We ran PET-OMAD-S (machine-learned potential) on Sc₄AsTeSe₃ (P1̄) (P1̄-type order, 44% pairs of dissimilar atoms) and found that its formation energy is -1.51 eV/atom.
When Cr₂SnC (R3m) is calculated with MACE-MPA-0 (machine-learned potential), the formation energy is 0.05 eV/atom.
We ran rev-vdW-DF2 on InSeBr (P3m1) and found that its formation energy is -0.76 eV/atom.
We ran DFT-r2SCAN on a sheet of W2MoS6 and found that its formation energy is -0.93 eV/atom.
We ran DFT-HSE06 on BaAl₂TiO₆ (R3̄) and found that its formation energy is -3.18 eV/atom.
When Cu₂C₃S₃ (P1̄) is calculated with BEEF-vdW (remark: doubtful: it includes the strain energy of another functional's geometry), the formation energy is 0.01 eV/atom.
When UPdGe (P6̄2m) is calculated with DFT-HSE06 (remark: doubtful: it includes the strain energy of another functional's geometry), the formation energy is -0.77 eV/atom.
We ran DFT-PBEsol on LiYCu₄ (F4̄3m) and found that its formation energy is -0.18 eV/atom.
When HfZr₂VSe₈ (P2/m) is calculated with PET-OMat-S (machine-learned potential) (remark: doubtful: it includes the strain energy of another functional's geometry), the formation energy is -1.13 eV/atom.
We ran DFT-r2SCAN on NbGeAs (P4/nmm) and found that its formation energy is -0.51 eV/atom.
We ran PET-OMat-S (machine-learned potential) on PbSiGe2 (Amm2) and found that its formation energy is 0.20 eV/atom.
We ran r2SCAN+rVV10 on Ti2Co2SiGe (Pm) (Pm order with 42% unlike pairs) (remark: doubtful: it includes the strain energy of another functional's geometry) and found that its formation energy is -0.69 eV/atom.
When ZrIr₂Si (Cmcm) is calculated with vdW-DF-cx (remark: doubtful: it includes the strain energy of another functional's geometry), the formation energy is -0.96 eV/atom.
When TaWV₂C₄ (C2/m) is calculated with vdW-DF3-opt1 (remark: doubtful: it includes the strain energy of another functional's geometry), the formation energy is -0.41 eV/atom.
We ran SevenNet-0 (machine-learned potential) on Pu₄YCo₃ (I4/mcm) (remark: doubtful: it relaxed to a cell whose proportions differ from the given one's by over 8%) and found that its formation energy is 0.11 eV/atom.
When Sc₅Ag₄Li (P4/mmm) is calculated with DFT-PBEsol, the formation energy is -0.20 eV/atom.